According to DFT (r2SCAN), a neutral Al-on-As antisite in wurtzite AlAs (P63mc) (36-atom cell) has a net spin moment of the cell of 1.999 μB and a largest spin moment on one atom of 0.177 μB.
At the DFT (LDA) level, trigonal ScCu2InO4 (P-3m1, #164) (remark: doubtful) shows a mean electronic relative permittivity of 5.738.
According to DFT-PBEsol, the monoclinic ScInN2(100) surface (C2/m, #12) (13.7 Å thick film) has an electron affinity of 2.71 eV.
According to DFT-PBE, neutral Va(N) in hexagonal TaNbN2 (P-6m2, #187) (supercell of 36 atoms) has a density of states within about 0.4 eV of the Fermi level of 0.265 states/eV per atom.
According to DFT-PBE, the tetragonal BaAl4(100) surface (I4/mmm, #139) (18.1 Å thick film) (remark: doubtful) has a density of states within about 0.2 eV of the Fermi level of 0.310 states/eV per atom.
According to optB88-vdW, a sheet of orthorhombic W2SSe3 (Pmc21, #26) (2-layer) (remark: doubtful) has an electron affinity of 4.29 eV.
At the DFT (LDA) level, the rhombohedral AlCu(11-20) surface (R-3m, #166) (5.5 Å thick film) (remark: doubtful: it includes the strain energy of another functional's geometry) shows a surface energy of 1.42 J/m2.
At the PBE+D3(BJ) level, a neutral Cu-on-Sn antisite (site 4 of 6) in AuCuSn2 (P3m1) (36-atom cell, from the pure elements) (remark: doubtful: it includes the strain energy of another functional's geometry) shows a formation energy of 1.42 eV.
At the DFT-PBEsol level, rhombohedral AlB3SbAs3 (R3m, #160) shows a density of 4.950 g/cm³, a mean distance to the nearest neighbour of 2.185 Å, a lattice constant a of 7.295 Å, a lattice constant c of 8.864 Å, a mean distance from Sb to its 4 nearest neighbours of 2.323 Å and a mean distance from As to its 4 nearest neighbours of 2.203 Å.
According to DFT-PBE, the WZ indium phosphide(11-20) surface (8.4 Å thick film) has an electron affinity of 3.96 eV. In the lab, InP (cubic, F-43m) shows an electron affinity of 4.4 eV.
According to DFT-PBE, cubic InSn3 (Fm-3m, #225) (remark: doubtful: the k-mesh, or the interpolation on it, may be too coarse) has a formation energy of 0.07 eV/atom.
At the DFT-PBE level, neutral Ti(Cu) in γ-TiCu (in the titanium-rich limit, using a cell of 32 atoms) shows a formation energy of 1.03 eV.
At the MACE-MPA-0 (machine-learned potential) level, LaSn4 (Cmcm) shows an elastic Debye temperature of 181.6 K.
At the PET-MAD-S 1.6 (machine-learned potential) level, the tetragonal PdPb2(101) surface (I4/mcm, #140) (9.1 Å thick film) shows a surface energy of 0.58 J/m2.
At the DFT-PBE level, neutral N(i) in hexagonal HfZrN2 (P-6m2, #187) (supercell of 36 atoms) shows a largest shift of a host atom of 0.661 Å.
At the DFT-PBE level, cubic Cs2CdHgF6 (Fm-3m, #225) shows a density of 5.877 g/cm³, a mean distance to the nearest neighbour of 2.469 Å, a lattice constant a of 9.217 Å, a mean distance from Hg to its 6 nearest neighbours of 2.347 Å and a mean distance from Cd to its 6 nearest neighbours of 2.261 Å.